DFT results

According to r²SCAN+rVV10, the (110) surface of TiRuRhAl (space group F-43m) (6.4 Å film) (remark: doubtful: it includes the strain energy of another functional's geometry) has a specific surface energy of 2.90 J m⁻².
According to r²SCAN+SOC, the (10-10) face of Mo3W5 (space group R32) (10.2-Å-thick slab) (remark: doubtful: it includes the strain energy of another functional's geometry) has a specific surface energy of 3.62 J m⁻².
According to hybrid DFT (HSE06), the (11-20) face of Ni3Ru5 (space group P3m1) (6.6-Å-thick slab) (remark: doubtful: it includes the strain energy of another functional's geometry) has a specific surface energy of 3.11 J m⁻².
At the DFT (PBEsol) level, the (110) surface of Co4Ni3 (space group Immm) (6.0 Å film) shows a specific surface energy of 2.43 J m⁻².